[PBEsol+D3(BJ)] orthorhombic C6H2Br2N2O (space group P2_12_12_1, no. 19), external pressure of 2 GPa: calculated band gap = 1.82 eV